DFT results

Q: What does r²SCAN give for a Zn atom (bonded to 4 O; 3.32 Å from the defect) at an O vacancy holding two H (charge +2; as one H on metal and a hydroxyl; the missing O was bonded to 1 In, 1 Ga and 2 Zn; nearest metals Ga at 1.8 Å, Zn at 2.1 Å, In at 2.3 Å, Zn at 2.5 Å and Zn at 3.3 Å) in amorphous InGaZnO4 (cooled at 270 K/ps) (remark: not checked against measurements; a learned potential made the glass; without the cell's charged background, about 0.2 eV higher per unit of positive charge; with the core hole its sign may differ)?
A: The Zn 1s binding energy shift in the initial-state approximation, relative to the Zn mean in the pristine film is -0.04 eV and the Zn 1s binding energy shift without final-state effects, relative to the same atom in the absence of the defect is 0.17 eV.